amorphous InGaZnO4 cooled from the melt at 270 K/ps, O atom (bonded to 3 Ga at 1.85 to 1.98 Å), pristine structure from quench run 6
functional: HSE06 on r2SCAN geometries
remark: such values missed their lab check; a learned potential made the glass
¹⁷O quadrupole coupling C_Q (eQV_zz/h): 4.95 MHz